Computed values

gaseous cyclohexene was studied in G0W0@ωB97X-D3(BJ)//ωB97X-D3(BJ) (remark: not checked against measurements), where its binding energy of occupied level 13 (counted from the highest, with levels of like energy grouped) equals 20.3 eV, its binding energy of occupied level 14 (counted from the highest, with levels of like energy grouped) equals 23.6 eV and its binding energy of occupied level 15 (counted from the highest, with levels of like energy grouped) equals 26.1 eV.

Within PBEsol on r²SCAN geometries, W on Al's site in V2AlC [P63/mmc] (remark: not checked against measurements) is found to have a solution energy (against bulk W and bulk Al) of 1.39 eV.

Within DD-r²SCAN, Mo on Al's site in wurtzite AlN [P63mc] (net spin 2 μB at charge +1 and 1 μB at charge 0) (remark: the spin is unsure) is found to have a transition level above valence band (+1/0) of 4.33 eV and a transition level below conduction band (+1/0) of 2.32 eV.

Within hybrid DFT (HSE06), Te_O in alpha-quartz silica [P3221] (charge +1, spin 1/2, about C1 symmetry, nucleus: Si with 3 O at 1.59 to 1.60 Å and 1 Te at 2.47 Å, 2.47 Å from the atom with the most spin, mean of 2 alike) is found to have a net spin on the atom (in its Voronoi cell) of 0.002 electrons, a net s spin on the atom (in its PAW sphere) of -0.003 electrons and a net p spin on the atom (in its PAW sphere) of -0.006 electrons.

An O atom (neighbours Ga at 1.88 Å (which has 4 O), Zn at 2.07 Å (4 O), Zn at 2.10 Å (4 O), In at 2.17 Å (6 O)) in amorphous In-Ga-Zn oxide (In:Ga:Zn = 2:1:3) (defect-free, quenched sample 2, 1 eV broadening, energy scale calibrated to ZnO's measured peak) was studied in LAK with a full core hole on r²SCAN geometries (remark: not checked against measurements; a learned potential made the glass), where its peak cross-section of the O K-edge absorption (1st of 4 peaks) equals 1.15 Mb, its peak cross-section of the O K-edge absorption (2nd of 4 peaks) equals 1.13 Mb, its peak cross-section of the O K-edge absorption (3rd of 4 peaks) equals 0.81 Mb and its peak cross-section of the O K-edge absorption (4th of 4 peaks) equals 0.36 Mb.

The band of the bend of OH bonded to two Hf (the 3rd highest in wavenumber of 7 such; 2 modes per cell) at the reacting site before the step O-H* + O-Hf(OH)3* → (O)2Hf(OH)2* + H2O (earlier: HfCl4 binds at O-H and loses Cl as HCl, then H2O replaces the grafted group's Cl with OH, releasing HCl (three times)) on hydroxylated monoclinic HfO2(-111), with 2.3 terminal OH and 2.3 bridging OH per nm² (1.3 nm² cell) was studied in r²SCAN+rVV10 (remark: not checked against measurements), where its infrared intensity (per cell, field normal to the surface) equals 92 km/mol.

The V_Ti–S complex in pentatitanium trisilicide (Ti5Si3) [P63/mcm] (most stable inequivalent Ti site, 5 Ti neighbours around S, including the vacancy formation energy, S supplied by H2S with H2 as by-product, Ti removed to elemental Ti) was studied in r²SCAN+rVV10 on rescaled r²SCAN geometries (remark: not checked against measurements; a site further from the vacancy may bind it more), where its solution energy (without zero-point energy) equals 0.35 eV and its solution energy (with zero-point energy from r2SCAN) equals 0.27 eV.

Within r²SCAN+rVV10, hexafluorobutadiene adsorbed on 4H-SiC(0001), with one H on each top Si atom (molecular adsorption, coverage 1.02 nm⁻²) is found to have a shortest nonbonded distance from adsorbate C to surface H of 2.87 Å.

Within DFT (r2SCAN), a Ga atom (bonded to 4 O; 3.31 Å from the defect) at an O vacancy holding two H (charge +2; as one H on metal and a hydroxyl; the missing O was bonded to 2 Ga and 1 Zn; nearest metals Ga at 1.9 Å, Ga at 2.2 Å, Zn at 2.6 Å, Ga at 3.0 Å and Ga at 3.6 Å) in non-crystalline In–Ga–Zn oxide with [In]:[Ga]:[Zn] = 1:4:1 (remark: not checked against measurements; a learned potential made the glass; without the cell's charged background, about 0.2 eV higher per unit of positive charge; with the core hole its sign may differ) is found to have an initial-state Ga 1s binding-energy shift (relative to its element's mean in the defect-free film) of 0.09 eV and an initial-state Ga 1s binding-energy shift (relative to the same atom without the defect) of 0.22 eV.

Within rev-vdW-DF2//r²SCAN+rVV10, the ligand transfer F* + AlCl3 → Cl* + AlFCl2, which hands Cl to a top Si atom (originally bonded to 3 N and 1 F) on β-Si3N4(0001) with 6.0 F and 6.0 NH per nm² (1.50 nm² cell) (remark: not checked against measurements) is found to have an adsorption energy before reaction (negative if bound) of -0.86 eV, a reaction energy (from the separated reactants to the separated products) of 0.34 eV, a reaction energy (from the separated reactants to the adsorbed products, before desorption) of -0.57 eV and a desorption energy of the gaseous product of 0.91 eV.

Au on In's site in zinc-blende InP [F-43m] (charge +1, spin 3/2, about Td symmetry, nucleus: In with 4 P at 2.56 to 2.57 Å, 8.33 Å from the atom with the most spin, mean of 12 alike) was studied in PBEsol on HSE06 geometries (remark: the ground state is unsure; a mean over unlike nuclei or directions; not a gapped ground state in this method; the isotropic part lacks core polarization), where its isotropic ¹¹⁵In hyperfine coupling a equals 0.32 MHz and its axial ¹¹⁵In hyperfine coupling b (A∥ = a + 2b) equals 0.64 MHz.

Si-N bond breaking by H2O (aqueous, Si3N4 cluster model SiF3-NHSiH3) (1 further explicit water, in pure water, associative path) was studied in r²SCAN-D4/SMD//B3LYP-D4 (remark: this method missed its lab check), where its Gibbs energy of the reactant complex relative to the separated reactants (25 °C) equals 14.3 kJ/mol, its Gibbs energy of the first transition state relative to the separated reactants (Si-O forms, 25 °C) equals 18.3 kJ/mol, its Gibbs energy of the first intermediate relative to the separated reactants (adduct, 25 °C) equals 8.0 kJ/mol, its Gibbs energy of the second transition state relative to the separated reactants (2 H transfers, 25 °C) equals 47.9 kJ/mol, its Gibbs energy of the second intermediate relative to the separated reactants (adduct, 25 °C) equals -24.4 kJ/mol and its Gibbs energy of the product complex relative to the separated reactants (25 °C) equals -49.2 kJ/mol.